Simulation summary

polar orthorhombic (Pca21) Hf$_{0.5}$Zr$_{0.5}$O$_{2}$ with Y on 12.5% of the cation sites and compensating vacancies on 3.12% of the O sites, lattice-matched to the polar phase's (001) plane under -2% biaxial strain, own minimum-energy orientation, cation disorder from a single Hf$_{14}$Zr$_{14}$Y$_{4}$O$_{62}$ SQS / DFT-LDA (remark: not checked against measurements) / shortest edge length of the pseudo-cubic unit cell: 4.935 Å / intermediate-length cell edge in the pseudocubic setting: 5.091 Å / longest pseudocubic lattice parameter: 5.238 Å
aluminum-doped HfO$_{2}$, antipolar orthorhombic phase (Pbca), 12.5% of cation sites doped, 3.12% of oxygen sites vacant as compensation, lattice-matched to the polar phase's (111) plane under -2% biaxial strain, own minimum-energy orientation, cation disorder from a single Hf$_{28}$Al$_{4}$O$_{62}$ SQS / DFT (PBEsol) (remark: not checked against measurements) / shortest edge length of the pseudo-cubic unit cell: 4.935 Å / intermediate-length cell edge in the pseudocubic setting: 4.986 Å / longest pseudocubic lattice parameter: 5.166 Å
lutetium-doped HfO$_{2}$, antipolar orthorhombic phase (Pbca), 6.25% of cation sites doped, 1.56% of oxygen sites vacant as compensation, lattice-matched to the polar phase's (111) plane under +2% biaxial strain, own minimum-energy orientation, cation disorder from a single Hf$_{30}$Lu$_{2}$O$_{63}$ SQS / DFT (PBEsol) (remark: not checked against measurements) / shortest edge length of the pseudo-cubic unit cell: 5.053 Å / intermediate-length cell edge in the pseudocubic setting: 5.111 Å / longest pseudocubic lattice parameter: 5.263 Å
La- and Ta-codoped o-Hf$_{0.5}$Zr$_{0.5}$O$_{2}$ (Pca2₁), La at 6.25% and Ta at 6.25% of the cation sublattice, lattice-matched to the polar phase's (001) plane under +2% biaxial strain, own minimum-energy orientation, cation disorder from a single Hf$_{14}$Zr$_{14}$La$_{2}$Ta$_{2}$O$_{64}$ SQS / DFT (PBEsol) (remark: not checked against measurements) / shortest edge length of the pseudo-cubic unit cell: 5.010 Å / intermediate-length cell edge in the pseudocubic setting: 5.173 Å / longest pseudocubic lattice parameter: 5.368 Å
aluminum-doped Hf$_{0.75}$Zr$_{0.25}$O$_{2}$, antipolar orthorhombic phase (Pbca), 6.25% of cation sites doped, 1.56% of oxygen sites vacant as compensation, relaxed lattice parameters and positions (zero stress), one Hf$_{23}$Zr$_{7}$Al$_{2}$O$_{63}$ SQS, no configurational averaging / DFT (PBEsol) (remark: not checked against measurements) / shortest edge length of the pseudo-cubic unit cell: 4.984 Å / intermediate-length cell edge in the pseudocubic setting: 5.044 Å / longest pseudocubic lattice parameter: 5.198 Å
Pbcn-phase HfO$_{2}$ with Y and Nb substituting 6.25% and 6.25% of the cations, respectively, lattice-matched to the polar phase's (001) plane under -2% biaxial strain, own minimum-energy orientation, cation disorder from a single Hf$_{28}$Y$_{2}$Nb$_{2}$O$_{64}$ SQS / r2SCAN meta-GGA (remark: not checked against measurements) / shortest edge length of the pseudo-cubic unit cell: 4.942 Å / intermediate-length cell edge in the pseudocubic setting: 5.152 Å / longest pseudocubic lattice parameter: 5.759 Å
La/P co-doped tetragonal HfO$_{2}$ (P42/nmc) with 6.25% La and 6.25% P on the cation sites, relaxed lattice parameters and positions (zero stress), one Hf$_{28}$La$_{2}$P$_{2}$O$_{64}$ SQS, no configurational averaging / DFT-LDA (remark: not checked against measurements; the tetragonal cell is distorted, and is tetragonal only on average) / shortest edge length of the pseudo-cubic unit cell: 5.042 Å / intermediate-length cell edge in the pseudocubic setting: 5.065 Å / longest pseudocubic lattice parameter: 5.134 Å
gadolinium-doped HfO$_{2}$, antipolar orthorhombic phase (Pbca), 12.5% of cation sites doped, 3.12% of oxygen sites vacant as compensation, lattice-matched to the polar phase's (001) plane under +2% biaxial strain, own minimum-energy orientation, cation disorder from a single Hf$_{28}$Gd$_{4}$O$_{62}$ SQS / r2SCAN+rVV10 (remark: not checked against measurements) / shortest edge length of the pseudo-cubic unit cell: 4.987 Å / intermediate-length cell edge in the pseudocubic setting: 5.166 Å / longest pseudocubic lattice parameter: 5.361 Å
polar Pca2₁ orthorhombic Hf$_{0.5}$Zr$_{0.5}$O$_{2}$, lattice-matched to the polar phase's (011) plane under +2% biaxial strain, own minimum-energy orientation, cation disorder from a single Hf$_{16}$Zr$_{16}$O$_{64}$ SQS / DFT (PBEsol) (remark: not checked against measurements) / shortest edge length of the pseudo-cubic unit cell: 5.039 Å / intermediate-length cell edge in the pseudocubic setting: 5.074 Å / longest pseudocubic lattice parameter: 5.347 Å
(Sr, Ta):HfO$_{2}$, antipolar orthorhombic Pbca, Sr/(all cations) = 3.12%, Ta/(all cations) = 6.25%, relaxed lattice parameters and positions (zero stress), one Hf$_{29}$Ta$_{2}$SrO$_{64}$ SQS, no configurational averaging / DFT-LDA (remark: not checked against measurements) / shortest edge length of the pseudo-cubic unit cell: 4.957 Å / intermediate-length cell edge in the pseudocubic setting: 5.011 Å / longest pseudocubic lattice parameter: 5.183 Å
polar orthorhombic (Pca21) HfO$_{2}$ with La on 6.25% of the cation sites and compensating vacancies on 1.56% of the O sites, lattice-matched to the polar phase's (111) plane under +2% biaxial strain, own minimum-energy orientation, cation disorder from a single Hf$_{30}$La$_{2}$O$_{63}$ SQS / r2SCAN meta-GGA (remark: not checked against measurements) / shortest edge length of the pseudo-cubic unit cell: 5.102 Å / intermediate-length cell edge in the pseudocubic setting: 5.137 Å / longest pseudocubic lattice parameter: 5.328 Å
barium-doped HfO$_{2}$, antipolar orthorhombic phase (Pbca), 6.25% of cation sites doped, 3.12% of oxygen sites vacant as compensation, lattice-matched to the polar phase's (001) plane under -2% biaxial strain, own minimum-energy orientation, cation disorder from a single Hf$_{30}$Ba$_{2}$O$_{62}$ SQS / r2SCAN+rVV10 (remark: not checked against measurements) / shortest edge length of the pseudo-cubic unit cell: 4.913 Å / intermediate-length cell edge in the pseudocubic setting: 5.173 Å / longest pseudocubic lattice parameter: 5.276 Å